Computed values

## Mo2GaC MAX phase, (0001) biaxial strain ε∥ = -0.75%, ordered-cell indexing
DFT-r2SCAN results
average DOS within approximately ±0.4 eV of the Fermi level: 0.542 states/eV per atom

## YFe2Si2 (I4/mmm), (100) surface, 5.9 Å film
SevenNet-l3i5 (machine-learned potential) results
surface energy: 1.97 J/m2

## orthorhombic ordered Sn0.5Ge0.5O2 (010) surface (No. 65), 6.6 Å thin film
DFT-PBEsol results
ionization energy: 7.72 eV

## SnGe2SeTe2 (P3m1)
DFT-HSE06 results
theoretical widest DOS gap near the Fermi level EF: 0.789 eV
theoretical HOMO-LUMO gap: 0.789 eV